Calculated properties

## 3C-SiC (F-43m), Ca on C's site, charge +3, 1 unpaired electron, Ca relaxed off the site, no free-carrier scattering, 1e20 defects/cm³
r2SCAN + T-matrix and Boltzmann transport results
remark: this method missed its lab check on dopants that give free carriers; the defect's scattering is probably a little low; leaves out scattering by the defect's spin or reorientation; may not be converged in the phonon mesh
lattice thermal conductivity at room temperature with defect scattering from force-constant changes only: 193 W/m·K